DFT results

[ωB97M-V//ωB97X-D3(BJ)] gas-phase dissociation MnCp(CO)2(N2)⁺ → MnCp(CO)(N2)⁺ + CO (remark: not checked against measurements; far from the other functionals; the double hybrid and the other functionals disagree; a ground state's spin is unsure): energy change on dissociation at 0 K = 0.69 eV